Calculated properties

gaseous ZnMe(OAc) (name: (acetato)(methyl)zinc) was studied in binary-encounter-Bethe (BEB) theory on G0W0 levels//ωB97X-D3(BJ) (remark: this method missed its lab check), where its peak total electron-impact ionisation cross-section equals 13.4 Å². The band of the bend of CH bonded to two C and Si (mixed with the bend of CH bonded to two C; C-C stretch of CH bonded to two C; the highest in wavenumber of 3 such; one mode per cell) at the reacting site after the step Si-H* + CoCp2 → Si-C5H5* + CoH(C5H5) on Si(100)-(2×1), with one H on each dimer atom (1.2 nm² cell) was studied in rev-vdW-DF2 (remark: not checked against measurements; the product may have lower forms), where its I_IR per cell (E ⊥ surface) equals 0.2 km/mol. Within DFT-r2SCAN, the Sr–Hf complex (SrLa–HfLa) in hexagonal La2O3 (minimum-energy configuration at every charge state) (remark: depends on the cell's size; not checked against measurements) is found to have a charge-state -2 relaxation volume, Fermi level pinned to the valence band edge of 4.3 Å^3 and a ΔV_rel (q = -2, E_F = E_C) of 3.7 Å^3. Within HSE06 on r2SCAN geometries, a Ga atom (bonded to 4 O at 1.82 to 1.87 Å) (the lower in coupling of 2 such) in amorphous In-Ga-Zn oxide (In:Ga:Zn = 1:2:1) (defect-free, quenched sample 7) (remark: such values missed their lab check; a learned potential made the glass) is found to have a nuclear quadrupole coupling constant C_Q of ⁷¹Ga of 10.2 MHz. Within TASK on r2SCAN geometries, InSb (F-43m) with Pb replacing 3.12% of the In atoms (4.5×10²⁰ cm⁻³) (neutral dopants in a periodic supercell, lattice constants fixed at the undoped r2SCAN+rVV10 values, without SOC) (remark: not checked against measurements; its carriers are neither clearly free nor bound; the conduction band edge is ill-defined) is found to have a change in energy on doping of the lowest component of the split majority-spin conduction band edge of -0.319 eV, a share of spectral weight held by the lowest level resulting from the splitting of the majority-spin CBM of 60 %, an energy shift upon doping of the second-lowest majority-spin level of the split conduction band minimum of 0.255 eV and a spectral weight of the second-lowest level into which the conduction band edge splits, majority spin of 37 %. Within r2SCAN+rVV10, zinc blende Al0.67Sc0.33N with Hf on 8.33% of the cation sites and C on 8.33% of the anion sites (stress-free, one quasi-random Al28Sc16Hf4C4N44 cell) is found to have an ECN of N of 3.8, a mean interatomic distance from N to its bonded neighbors of 1.971 Å, an ECN of C of 4.0 and a mean interatomic distance from C to its bonded neighbors of 2.040 Å. Within DFT-r2SCAN, Ga diffusion by exchange with a vacancy in Al2Au (space group #225) (substitutional on the Al site, paired with V_Al) is found to have a Q_Bader(Ga), lowest-energy state of 0.45 e, a μ(Ga) in the lowest-energy state of 0 μB, a relaxation volume in the lowest-energy state of -2.2 Å^3, a minimum Ga-Au distance in the ground state of 2.62 Å and a minimum Ga-Al distance in the ground state of 3.00 Å. The O–La complex (OF–LaCa) in fluorite CaF2 (minimum-energy configuration at every charge state) was studied in DD-r2SCAN (remark: not checked against measurements), where its trap level E_t − E_v (+/0) equals 5.59 eV, its pressure coefficient of the (+1/0) transition level relative to the valence band maximum equals -11 meV/GPa and its pressure coefficient of the (+1/0) transition level relative to the conduction band, as depth below the CBM equals 82 meV/GPa. Within DFT-PBEsol, wurtzite ZnO with Y on 12.5% of the cation sites and compensating vacancies on 6.25% of the cation sites (stress-free, one quasi-random Zn39Y6O48 cell, single domain) (remark: not checked against measurements) is found to have a stress-form piezoelectric constant (e33) of 1.50 C m⁻², a stress-form piezoelectric constant (e31) of -0.28 C m⁻², a stress-form piezoelectric constant (e15) of -0.37 C m⁻² and a piezoelectric stress constant e31,f of a clamped thin film of -0.98 C m⁻². An ordered monolayer of the amine C4H11N (R-NH2 → RNH2*, R = butyl) on bare Re(0001) surface (molecules packed at 4.36 per nm², 2 to a cell) was studied in optB88-vdW on rev-vdW-DF2 geometries (remark: not checked against measurements), where its per-molecule reaction energy ΔE_r (from the uncoated surface and gaseous reactant, ΔE_r < 0 favorable) equals -1.33 eV. A surface Co atom (bonded to 9 Co, and to P of the adsorbate; level with the adsorbate-free surface's top heavy atom; one of 3 alike) beside reacted PCl3 (split into P (on Co) and 3 × Cl (on Co)) on clean Co(0001) surface (adsorption density 1.19 nm⁻²) was studied in RPBE ΔSCF on r2SCAN+rVV10 geometries (remark: its lab check passed, but had no case like this; other products may be lower; about the mean of a spin-split line), where its ΔE_B(Co 2p3/2) relative to the substrate line equals -0.06 eV. Dissolved Ga in NTa (space group #189) (chemical potentials bounded by the elemental phases or spontaneous vacancy formation, competing compounds not considered) was studied in PBEsol on r2SCAN geometries (remark: the same calculation in r2SCAN missed its lab check; may not be converged with the cell's size; this route is in doubt), where its equilibrium activation energy Q for diffusion via Ta vacancies in the Ta-rich limit, measured from its lowest-energy site equals 7.62 eV and its equilibrium activation energy for diffusion by the Ta vacancy mechanism, relative to its most stable site (N-rich limit) equals 4.93 eV.